AuBi2 (P-3m1); r2SCAN+rVV10; interband ε2 (0.5 eV) 61; interband ε2 (0.75 eV) 79; interband ε2 (1 eV) 93; interband ε2 (1.25 eV) 61; interband ε2 (1.5 eV) 32; interband ε2 (2 eV) 21
TaCuBi2O6 (P21/c, monoclinic); r2SCAN shifted to the HSE06 gap + spin-orbit coupling; calculated onset above band gap 0.21 eV; onset of direct absorption at 10 per μm 2.98 eV; direct absorption at 589 nm 0.00 per μm; efficiency of an ideal solar cell 0.5 μm thick by direct absorption 12.1 %
PdRuSb6 (C2/m, monoclinic); r2SCAN+rVV10; electrons per atom (filled shells, Sb 5p) 3.2; band centre from the Fermi level (filled shells, Sb 5p) -3.20 eV
Au2ZnF8 (C2/m, monoclinic); r2SCAN+rVV10; hole density of states mass 9.4 m_e; effective density of valence states at 300 K 7.2e+20 per cm³; distance to the next valence band 0.01 eV